Calculated properties

rev-vdW-DF2 gives a neutral missing Al atom in RuCoAl2 (space group Fm-3m, #225) (32-atom cell, from the pure elements) (remark: doubtful: it includes the strain energy of another functional's geometry) a defect formation enthalpy ΔHf of 4.16 eV.
DFT-PBE predicts that InBiF4 (space group P2_1, #4) has a ρ of 4.979 g/cm3, an avg. NN distance rNN of 2.280 Å, an a-axis lattice constant of 5.641 Å, a lattice constant b of 5.641 Å, a c of 8.381 Å and a β (conventional cell) of 90.23 °.
RPBE gives C substituting for N in TaMoN2 (space group P-3m1) (5.56% C) a D(E) averaged from about 0.4 eV below to about 0.4 eV above EF of 0.373 states/eV per atom.
DFT-PBE predicts that CoAuAs2S2 (100) (space group P2_1, #4) (17.6 Å film) has a D(E) averaged from about 0.2 eV below to about 0.2 eV above EF of 0.522 states/eV per atom.
SevenNet-l3i5 (machine-learned potential) gives ZnTi4As4Se (001) (space group I4/mmm, #139) (7.6 Å film) a surface energy per unit area of 0.46 J/m^2.
PBE+D3(BJ) predicts that a two-dimensional (2D) nanosheet of WMoS2Se2 (space group Pm, #6) (2 layers) has a harmonic average of the effective mass of holes over crystal directions of 1.048 m₀.
DFT-PBE gives substitutional Cd on the Ga site in GaAlSb2 (space group P-4m2, #115) (25% Cd) a computed HOMO-LUMO energy gap ΔEHL of 0.000 eV.
rVV10 predicts that a neutral missing Sb atom (site 2 of 2) in PbSb4Te7 (space group P-3m1, #164) (36-atom cell) has a mean outward displacement of first-shell atoms from the defect site of -0.011 Å and a largest atomic shift in the host crystal of 0.220 Å.
PET-OMAD-S+D3(BJ) (machine-learned potential) gives 3R-MoSSe (space group R3m) a mean atomic volume of 17.3 Å^3/atom.
PET-OMat-S (machine-learned potential) predicts that Ti3MoCo2 (space group Fmm2, #42) has a formation enthalpy of -0.23 eV/atom.
DFT (LDA) gives a (11-20) film of Bi (about 12 Å thick, with Sn for the outermost Bi) a work function φ of 4.15 eV.
DFT-PBEsol gives P substituting for C in 2H-SiC (space group P63mc) (1 in 24) (remark: doubtful) a total magnetic moment per cell of 0.332 μ_B and a maximum site-projected spin moment of 0.004 μ_B.
rev-vdW-DF2 gives a two-dimensional (2D) nanosheet of Sn2Ge2SSe3 (space group Pm, #6) (2 layers) (remark: doubtful) a cleavage energy of 0.42 J/m^2.
DFT-PBEsol predicts that Hf2Ti2CN3 (space group R3m, #160) has a D(E) averaged from about 0.4 eV below to about 0.4 eV above EF of 0.337 states/eV per atom.
PBE+D3(BJ) predicts that substitutional Si on the Sb site in CdSbS2Br (space group C2/m, #12) (25% Si) has a total magnetic moment per cell of 1 μ_B and a maximum site-projected spin moment of 0.530 μ_B.
DFT-PBE predicts that VReSi4 (100) (space group C2/m, #12) (15.3 Å film) has a work function φ of 4.37 eV.